## interstitially incorporated H close to where an amorphous Al2O3 film meets bixbyite-phase In2O3(001), 1.3 Å into bixbyite In2O3 from interface 2, bonded to 1 O in charge state +1 and to 1 In in charge state -1
HISS results
remark: one site in one model; shallow levels aren't counted
stable charge state across the band gap of bixbyite In2O3: 1 e